{"formula": "orthorhombic In6PSb5", "sg": "Pmm2", "xc": "HSE06", "calculated min. direct gap [eV]": 0.156}
{"formula": "tetragonal ordered Cs0.25K0.75H", "sg": "I4/mmm", "xc": "HISS", "calculated min. direct gap [eV]": 3.954}
{"formula": "V4InGa", "sg": "C2/m", "xc": "r2SCAN", "ΔHf [eV atom⁻¹]": -0.10}
{"formula": "tetragonal BeCdGeS4", "sg": "I-4", "xc": "HSE06", "reciprocal of the direction-averaged inverse hole effective mass [m_0]": 0.559}
{"formula": "Be2Zn2TeSe3", "sg": "Pm", "case": "+2% biaxial strain in the (100) plane, other dimensions held", "xc": "optB88-vdW", "strain-induced change in total energy [meV atom⁻¹]": 7.717, "mean in-plane stress σ∥ (positive = tensile) [GPa]": 2.733}
{"formula": "monoclinic AlPSi", "sg": "Cm", "xc": "r2SCAN+D3(BJ)", "V/N [Å3/atom]": 20.3}
{"formula": "CuAg", "sg": "P-6m2", "xc": "PET-OMAD-S (machine-learned potential)", "bulk modulus [GPa]": 131}
{"formula": "monoclinic Ba8P2PdPt", "sg": "C2/m", "xc": "HSE06", "V/N [Å3/atom]": 49.2}
{"formula": "RhCu2", "sg": "C2/m", "xc": "PBEsol", "ΔHf [eV atom⁻¹]": 0.10}
{"formula": "tetragonal ordered Mg0.5Hg0.5C2N2S2", "sg": "I-4", "xc": "rVV10", "CBM effective mass [m_0]": 1.60}
{"formula": "triclinic PoS2", "sg": "P-1", "xc": "SCAN", "calculated band gap [eV]": 1.05}
{"formula": "tetragonal AuCs2I", "sg": "P4/mmm", "xc": "r2SCAN", "remark": "without LO-TO splitting", "top zone-centre optical mode [cm-1]": 71}
{"formula": "trigonal ordered Hg0.25Mg0.75S0.25Te0.75", "sg": "P3m1", "xc": "r2SCAN", "V/N [Å3/atom]": 31.2}
{"formula": "tetragonal ordered Ti0.5Zr0.5Cu", "sg": "P4mm", "xc": "MACE-MPA-0 (machine-learned potential)", "remark": "without LO-TO splitting", "top zone-centre optical mode [cm-1]": 248}
{"formula": "hexagonal CaCu2Pt3", "sg": "P6/mmm", "xc": "PBEsol", "calculated band gap [eV]": 0.00}
{"formula": "tetragonal CoGa2Ru", "sg": "P4/mmm", "xc": "PET-OMat-S (machine-learned potential)", "single-crystal elastic constant C44 [GPa]": 97.04, "Poisson's ratio (Voigt–Reuss–Hill average)": 0.298, "aggregate compressional wave velocity VP [km s⁻¹]": 5.576, "polycrystalline transverse sound velocity [km s⁻¹]": 2.994, "Debye temperature from elastic constants [K]": 422.7}
{"formula": "Mn2Fe4Al3In3", "sg": "I4/mmm", "xc": "TM", "total magnetic moment per atom [μB per atom]": 1.00}
{"formula": "tetragonal CoPd3", "sg": "P4/mmm", "case": "(001)-plane biaxial strain: +1%", "xc": "PBEsol", "remark": "without LO-TO splitting", "top zone-centre optical mode [cm-1]": 250}
{"formula": "tetragonal ordered Cs0.5Li0.5I", "sg": "P4/nmm", "case": "ε_[001] = -3%, uniaxial", "xc": "r2SCAN", "lattice parameter a [Å]": 5.641, "c lattice constant [Å]": 10.33, "density [g/cm^3]": 3.977, "mean distance to the closest neighbouring atom [Å]": 3.010, "minimum first-shell distance around Li [Å]": 2.673, "maximum first-shell Li–neighbour separation r_max [Å]": 2.957}
{"formula": "tetragonal HfVZn", "sg": "P4/nmm", "xc": "r2SCAN-L", "D(E) averaged from about 0.2 eV below to about 0.2 eV above EF [states/eV per atom]": 1.045}
{"formula": "tetragonal BiCuOPd", "sg": "P4/nmm", "xc": "MACE-MPA-0 (machine-learned potential)", "ΔHf [eV atom⁻¹]": -0.38}
{"formula": "ZnPb3S3Se", "sg": "R3m", "case": "on the lattice of SnPb3S3Se", "xc": "HISS", "remark": "doubtful: a control may not isolate what it is meant to, or may not be quite as described", "calculated band gap [eV]": 1.31}
{"formula": "monoclinic HfNb5", "sg": "C2/m", "case": "ε_[100] = -0.5%, uniaxial", "xc": "PBEsol", "lowest ω_opt(Γ) (< 0 if imaginary) [cm-1]": 93.91}
{"formula": "hexagonal NiRhY", "sg": "P-6m2", "xc": "r2SCAN", "V/N [Å3/atom]": 18.2}